Simulation summary

PBEsol gives Li3Al2GaO6 in C2/m an average electronic part of the relative permittivity of 3.317 and a long-wavelength refractive index n∞ averaged over polarisation directions of 1.821.
GAM predicts that monoclinic HgZnS2 in #8 (remark: doubtful) has an average electronic part of the relative permittivity of 6.730 and a long-wavelength refractive index n∞ averaged over polarisation directions of 2.594.
r2SCAN gives cubic Sr4PoS3 in #221 an average electronic part of the relative permittivity of 4.717, a long-wavelength refractive index n∞ averaged over polarisation directions of 2.172 and a double refraction (ne − no) of 0.000.
PBEsol predicts that Li2InGaS4 in I-4 has an average electronic part of the relative permittivity of 5.067, a long-wavelength refractive index n∞ averaged over polarisation directions of 2.251 and a double refraction (ne − no) of 0.071.
PBEsol gives triclinic HfZrMo2O10 in #2 (remark: doubtful: it relaxed to a cell whose proportions differ from the given one's by over 8%) an average electronic part of the relative permittivity of 3.903 and a long-wavelength refractive index n∞ averaged over polarisation directions of 1.976.
PBEsol gives MgZnAg4Si2S8 in Amm2 (remark: doubtful) an average electronic part of the relative permittivity of 6.539 and a long-wavelength refractive index n∞ averaged over polarisation directions of 2.557.
PBEsol predicts that orthorhombic K2PtIBr3 in #38 (remark: doubtful) has an average electronic part of the relative permittivity of 3.335 and a long-wavelength refractive index n∞ averaged over polarisation directions of 1.826.
PBEsol predicts that orthorhombic Mg2Cd3STe4 in #44 (remark: doubtful) has an average electronic part of the relative permittivity of 7.155 and a long-wavelength refractive index n∞ averaged over polarisation directions of 2.675.
PBEsol predicts that monoclinic Rb3LuSc2Po6 in #12 (remark: doubtful: it relaxed to a cell whose proportions differ from the given one's by over 8%) has an average electronic part of the relative permittivity of 9.471 and a long-wavelength refractive index n∞ averaged over polarisation directions of 3.078.
PBEsol gives monoclinic AgAuN2O6 in #3 an average electronic part of the relative permittivity of 4.653 and a long-wavelength refractive index n∞ averaged over polarisation directions of 2.157.
PBEsol predicts that LiSrP in Pnma (remark: doubtful) has an average electronic part of the relative permittivity of 8.411 and a long-wavelength refractive index n∞ averaged over polarisation directions of 2.900.
r²SCAN+D3(BJ) gives monoclinic Ti4N4SO in #8 an average electronic part of the relative permittivity of 6.380 and a long-wavelength refractive index n∞ averaged over polarisation directions of 2.526.
PBEsol gives trigonal RbAg3Se2 in #164 an average electronic part of the relative permittivity of 5.629 and a long-wavelength refractive index n∞ averaged over polarisation directions of 2.373.
PBEsol gives monoclinic Na2Pb2S3 in #12 an average electronic part of the relative permittivity of 6.754 and a long-wavelength refractive index n∞ averaged over polarisation directions of 2.599.
EV93 gives trigonal Al4AsSb3 in #156 (remark: doubtful) an average electronic part of the relative permittivity of 10.25 and a long-wavelength refractive index n∞ averaged over polarisation directions of 3.202.
PBEsol gives cubic H8N2ClF in #216 an average electronic part of the relative permittivity of 2.734, a long-wavelength refractive index n∞ averaged over polarisation directions of 1.653 and a double refraction (ne − no) of 0.000.
PBEsol predicts that orthorhombic Rb2Li2ZnCdSe4 in #21 has an average electronic part of the relative permittivity of 5.301 and a long-wavelength refractive index n∞ averaged over polarisation directions of 2.302.
N12 predicts that monoclinic Au2AsPO8 in #5 (remark: doubtful: it relaxed to a cell whose proportions differ from the given one's by over 8%) has an average electronic part of the relative permittivity of 3.995 and a long-wavelength refractive index n∞ averaged over polarisation directions of 1.999.
SOGGA predicts that tetragonal Sr2AsBr in #141 (remark: doubtful) has an average electronic part of the relative permittivity of 6.956 and a long-wavelength refractive index n∞ averaged over polarisation directions of 2.637.
PBEsol predicts that Mg2Zn3O5 in C2 has an average electronic part of the relative permittivity of 4.028 and a long-wavelength refractive index n∞ averaged over polarisation directions of 2.007.
PBEsol gives monoclinic Cd2Si2P3As in #5 (remark: doubtful) an average electronic part of the relative permittivity of 11.64 and a long-wavelength refractive index n∞ averaged over polarisation directions of 3.412.
EV93 predicts that cubic Ca2SiGeO6 in #225 has an average electronic part of the relative permittivity of 3.879, a long-wavelength refractive index n∞ averaged over polarisation directions of 1.970 and a double refraction (ne − no) of 0.000.
PBEsol gives K5RbAu2Br4 in C2 an average electronic part of the relative permittivity of 3.029 and a long-wavelength refractive index n∞ averaged over polarisation directions of 1.740.
GAM gives tetragonal SrB2C2 in #140 (remark: doubtful) an average electronic part of the relative permittivity of 12.18 and a long-wavelength refractive index n∞ averaged over polarisation directions of 3.490.
PBEsol predicts that monoclinic GeN3Br in #11 has an average electronic part of the relative permittivity of 4.822 and a long-wavelength refractive index n∞ averaged over polarisation directions of 2.196.
PBEsol gives GaB3N4 in P-43m an average electronic part of the relative permittivity of 5.001, a long-wavelength refractive index n∞ averaged over polarisation directions of 2.236 and a double refraction (ne − no) of 0.000.
PBEsol predicts that monoclinic Cs4Pd2Te3Se in #6 has an average electronic part of the relative permittivity of 7.497 and a long-wavelength refractive index n∞ averaged over polarisation directions of 2.738.
r2SCAN predicts that Ti2N2O in Cmc21 has an average electronic part of the relative permittivity of 5.519 and a long-wavelength refractive index n∞ averaged over polarisation directions of 2.349.
LDA gives tetragonal Li4SSe in #123 an average electronic part of the relative permittivity of 4.151, a long-wavelength refractive index n∞ averaged over polarisation directions of 2.037 and a double refraction (ne − no) of 0.001.
PBEsol gives Cs2Cu2Cd2Se3S in Cm an average electronic part of the relative permittivity of 5.611 and a long-wavelength refractive index n∞ averaged over polarisation directions of 2.369.
PBEsol gives monoclinic SnGeSi2O8 in #6 an average electronic part of the relative permittivity of 4.002 and a long-wavelength refractive index n∞ averaged over polarisation directions of 2.001.
PBEsol gives tetragonal Cs3InBr4 in #139 an average electronic part of the relative permittivity of 3.286 and a long-wavelength refractive index n∞ averaged over polarisation directions of 1.813.